Computed values

bare Mo(110) surface, diethyl disulfide adsorbed, in-plane cell area 1.12 nm² by r2SCAN+rVV10 → minimum S(molecule)–Mo(surface) distance 2.38 Å, largest adsorption-induced S–S bond stretch in the molecule 14 %, Bader net charge of the adsorbate -0.58 e
polar orthorhombic (Pca21) HfO2 with Ti on 6.25% of the cation sites, zero external stress, random alloy modelled by one Hf30Ti2O64 SQS by r2SCAN+rVV10 (remark: not checked against measurements) → lattice parameter a 5.222 Å, unit-cell parameter b 4.999 Å, c-axis lattice constant 5.030 Å
free-standing (010) slab of nonpolar orthorhombic (Pbcn) HfO2 with 8 cation layers, bare slab, Miller indices for a 4.9 × 5.7 × 5.2 Å cell by HSE06 on r2SCAN+rVV10 geometries (remark: this method missed its lab check; the k-mesh can miss a band edge) → ionization energy (IE) from the bulk VBM to the mean vacuum level of the two faces 8.53 eV
indium gallium oxide (amorphous, 2 In per 1 Ga), In atom (neighbours O at 2.11, 2.20, 2.22, 2.22 and 2.32 Å; H at 1.94 Å; nearest metal Ga at 3.06 Å; 1.94 Å from the defect) at an O vacancy holding one H (charge +1; as H on metal; the missing O was bonded to 3 In and 1 Ga; nearest metals In at 2.1 Å, Ga at 2.1 Å, In at 2.4 Å, In at 2.6 Å and In at 3.3 Å) by LAK ΔSCF on r2SCAN geometries (remark: not checked against measurements; a learned potential made the glass; without the cell's charged background, about 0.2 eV higher per unit of positive charge) → In 3d core-level binding energy shift relative to the In average in the defect-free film 0.46 eV
the gas-phase reaction ReO3Me + H2O → ReO3(OH) + CH4 by transition-state theory on r2SCAN-D4//PBE0-D3(BJ) (remark: not checked against measurements; the barrier from the reactants' complex may be much higher) → log10(k′/s⁻¹), with k′ the pseudo-first-order rate constant at 100 Pa co-reactant and 200 °C -11.2, log10(k′/s⁻¹), with k′ the pseudo-first-order rate constant at 100 Pa co-reactant and 300 °C -8.8, log10(k′/s⁻¹), with k′ the pseudo-first-order rate constant at 100 Pa co-reactant and 400 °C -7.1
BH3 adsorbed on bare W(110), coverage 0.88 per nm², intact by vdW-DF2 (remark: the same calculation in r2SCAN+rVV10 missed its lab check) → E(adsorbate/surface) − E(surface) − ½E(B2H6) -1.41 eV
K + Rb system (two neutral atoms in free space), spin treatment: unrestricted, state: lowest found by scalar-relativistic ωB97M-V (remark: unlike r2SCAN's) → Nα − Nβ at R = 0.4 Å 0.00, Nα − Nβ at R = 1.1 Å 2
amorphous InGaZnO4, O atom (bonded to 1 In, 2 Ga and 1 Zn; 2.52 Å from the defect) at interstitial H (charge -1; as H on metal; nearest metals Ga at 1.8 Å, In at 2.0 Å, Zn at 2.3 Å, Ga at 2.9 Å and In at 3.2 Å) by HSE06 on r2SCAN geometries (remark: such values missed their lab check; a learned potential made the glass; usually not the lowest form at this charge; includes a lasting rearrangement of the glass; the sign means little, as η is near 1) → ¹⁷O quadrupole coupling constant (C_Q) -1.33 MHz
amorphous mixed oxide of indium, gallium and zinc in the atomic proportions 3:2:1, H atom (neighbours In at 1.77 Å (which has 4 O), Zn at 1.99 Å (4 O); nearest O at 2.53 and 2.76 Å) at an O vacancy holding one H (charge -1; as H on metal; the missing O was bonded to 2 In and 1 Zn; nearest metals In at 2.0 Å, Zn at 2.3 Å, In at 2.5 Å, Ga at 2.8 Å and Ga at 3.4 Å) by LAK on r2SCAN geometries (remark: such values missed their lab check, which had only other elements; a learned potential made the glass; it may ionize in a larger cell; metals trap two of the electrons, and in HSE06 such forms are almost never as stable as charge +1) → C_Q(²H) 0.068 MHz, asymmetry parameter η of the electric field gradient tensor 0.08
Al substituting for Hf paired with an O vacancy at the 180° domain wall on (110) in polar orthorhombic (Pca2₁) Hf0.5Zr0.5O2, with the tetragonal pattern reversed and the polar layers in register, cations ordered in planes that alternate along c, charge +1, defect at (0, 0, 0) and (0.25, -0.25, 0.25) of the non-polar parent's cell, 3-fold O site, one defect per 74 Å² of wall, wall moving with oxygen crossing the cation plane by r2SCAN+rVV10 (remark: not checked against measurements; depends on the cell's width) → DW migration barrier, defect-free, same wall area 0.245 eV
TiN (space group No. 225), sheared along [1-10] on the (110) plane with hydrostatic pressure held at 4 GPa, remaining stresses relaxed, stress and strain referenced to the hydrostatically compressed crystal by DFT (r2SCAN) → volumetric strain at a shear strain of 1.4% 0.0 %, volumetric strain at a shear strain of 3.5% 0.2 %, volumetric strain at a shear strain of 7% 0.8 %, volumetric strain at a shear strain of 10.5% 1.7 %
HfO2/SiO2 on Si(001) (model 2), O atom (bonded to 2 Si at 1.61 Å with an angle of 131°; 2.9 Å into the amorphous SiO2 from the SiO2/HfO2 interface nearest the channel's lower face) in a stack by PBEsol ΔSCF on HSE06 geometries (remark: atoms' shifts narrowly missed their lab check; one small model of the interface) → O 1s binding energy minus its mean inside the amorphous SiO2 on the top side of the channel -0.53 eV, ΔE_init(O 1s) relative to the mean binding energy inside the a-SiO2 on the channel's upper face -0.72 eV, screening contribution to the O 1s binding-energy shift, referenced to the average inside the amorphous SiO2 on top of the channel 0.19 eV
amorphous SiO2 with 4.1 OH per nm², reaction O-H* + AlMe3 → O-AlMe2* + CH4 (AlMe3 = trimethylaluminium) at a full inhibitor layer of bis(dimethylamino)dimethylsilane (bound by SiMe2(NMe2)2 + H* → SiC4H12N* + C2H7N; 2.1 per nm²), less one molecule per cell,, 1.45 nm² cell, gas at 10 Pa by transition-state theory on rev-vdW-DF2//r2SCAN+rVV10 (remark: not checked against measurements; one patch of a glass that a learned potential made; the reference layer relaxed to a lower form; the slab has a lower form; with estimated vibrations) → lg(r_net / s⁻¹) per site, competing pathways excluded, T = 150 °C 2.7, lg(r_net / s⁻¹) per site, competing pathways excluded, T = 250 °C 2.1, lg(r_net / s⁻¹) per site, competing pathways excluded, T = 350 °C 1.7
Zr-substituted rutile TiO2 (3 Zr_Ti per 8-f.u. cell), Cm (No. 8), one SQS, σij = 0 by r2SCAN+rVV10 (remark: not checked against measurements) → calculated band-gap energy 2.60 eV
(0001)-oriented β-Si3N4 with surface concentrations of 6.0 × 10¹⁴ NH2/cm² and 6.0 × 10¹⁴ NH/cm², N atom (in C2H11AlHfN3; bonded to H, Al and Hf; donating an H bond to N) of the adsorbed product of the step Hf-N-H* + AlMe3 → Hf-N-AlMe2* + CH4 (earlier: HfCl4 binds at N-H and loses Cl as HCl, then NH3 replaces the grafted group's Cl with NH2, releasing HCl (three times)), surface concentration Γ = 0.67 nm⁻² by HSE06 ΔSCF on r2SCAN+rVV10 geometries (remark: its lab check passed, but had no case like this; the product may have lower forms) → N 1s BE (vs. E_vac of the adsorbate-free surface, one-point calibration to experiment) 399.36 eV, N 1s chemical shift referenced to the substrate's own N 1s line -1.08 eV
gas-phase EI fragmentation of Ru(allyl) giving Ru⁺ + allyl• + 2e⁻ by r2SCAN-D4//ωB97X-D3(BJ) (remark: not checked against measurements; an atom's spin-orbit lowering may be too small) → thermodynamic energy threshold E_thr at 0 K 10.17 eV
reaction AlH(N(CH3)2)* → Al(N(CH3)2)* + H* on Al-terminated θ-CuAl2(001) by rev-vdW-DF2 → aluminum-hydrogen distance in the activated complex (bond being broken) 2.67 Å, modulus of the imaginary harmonic frequency of the transition structure on a rigid slab 74 cm⁻¹, net Bader charge on the adsorbate in the activated complex -1.05 e, ZPE difference between transition state and initial state -0.04 eV
reaction cyclo[CH2CH2CHCHCH]* → CpH* + H* on Si-terminated C54-TiSi2(111) by RPBE//rev-vdW-DF2 → Ea from the adsorbed reactant 0.78 eV
stack of α-In2Se3-type Ga2Se3 (fourfold side up), α-In2Se3-type Ga2Se3 (fourfold side up) and α-In2Se3-type Ga2Se3 (fourfold side down) (bottom to top) in AcBbA BaCcB CaAbC stacking, anion positions in capital letters, lowest atomic plane first by rev-vdW-DF2 with spin-orbit coupling (remark: not checked against measurements; rough, as the gap is nearly or fully closed; a negative gap means that bands overlap) → calculated band-gap energy -0.02 eV
gas-phase reaction NbF4Cl → NbF4 + Cl by a collision-limit estimate on CCSD(T)//PBE0-D3(BJ) (remark: not checked against measurements) → log₁₀ of the upper-bound high-pressure-limit rate coefficient in s⁻¹ at 200 °C -21.1, log₁₀ of the upper-bound high-pressure-limit rate coefficient in s⁻¹ at 300 °C -14.4, log₁₀ of the upper-bound high-pressure-limit rate coefficient in s⁻¹ at 400 °C -9.8
the aqueous conversion of [Cu(NH2OH)2(H2O)4]²⁺ (octahedral, doublet, ligand bound by 1 O on N and 1 amine N, protonated at O on N and amine N) to [Cu(NH2OH)2(H2O)4]²⁺ (octahedral, doublet, ligand bound by 2 amine N, protonated at O on N ×2), ligand, in any protonation state: hydroxylamine by ωB97M-V/SMD//B3LYP-D4 with 12 explicit outer waters and a learned potential's vibrations (remark: not checked against measurements; unsure by about 10 kJ/mol) → standard Gibbs energy change (ΔG°, 25 °C) 3.0 kJ/mol
MnCl2(10-14), reaction Mn(py)* + 2 Cl* → Mn vacancy + MnCl2(py)(g) (py = pyridine) at a top Mn atom (originally bonded to 5 Cl), 1.58 nm² cell by HSE06-D3(BJ)//r2SCAN+rVV10 (remark: not checked against measurements) → desorption energy of the etching product 2.95 eV
cubic CdS (space group No. 216), W interstitial (W(i)) by DD-RSH-CAM (remark: a lower state may be missing; spin-orbit coupling matters here, and is left out; less sure for a partly filled d or f shell; this method missed its lab check) → (4+/3+) CTL above the VBM 1.20 eV, (4+/3+) CTL below the CBM 1.48 eV, (3+/2+) CTL above the VBM 1.47 eV, (3+/2+) CTL below the CBM 1.21 eV, (2+/+) CTL above the VBM 1.97 eV, (2+/+) CTL below the CBM 0.71 eV
HCl adsorbed on bare GaN(10-10), coverage 1.01 per nm², reacted: split into Cl (on Ga) and H (on N), 1 Cl-H bond opened by r2SCAN+rVV10 (remark: not checked against measurements) → adsorption energy with surface reaction, referenced to the gas-phase molecule (exothermic negative) -3.16 eV